DFT results

Task: estimate the DFT-r2SCAN result for Y6WO12 in R-3.
Answer: electron-phonon contribution to the band gap temperature coefficient at 300 K (fixed lattice) -0.99 meV/K, fixed-lattice el-ph contribution to ΔEg(ZPR) -934 meV and vibrational correction to the static bandgap at 300 K without lattice expansion -1116 meV